{"compound": "Ag4InSn3Sb4", "space_group": "Pm", "method": "SG4", "electronic DOS in a window of about ±0.4 eV centered on the Fermi energy [states/eV per atom]": 0.409}
{"compound": "MgHf2In3", "space_group": "P2/m", "method": "LDA", "electronic DOS in a window of about ±0.4 eV centered on the Fermi energy [states/eV per atom]": 0.402}
{"compound": "Pd8NiPt", "space_group": "Cmmm", "method": "AM05", "electronic DOS in a window of about ±0.4 eV centered on the Fermi energy [states/eV per atom]": 1.612, "spin polarization near EF [%]": -19.43, "maximum local spin moment [Bohr magnetons]": 0.866}
{"compound": "Sc3SiO", "space_group": "P4/mbm", "method": "r²SCAN", "electronic DOS in a window of about ±0.4 eV centered on the Fermi energy [states/eV per atom]": 0.565}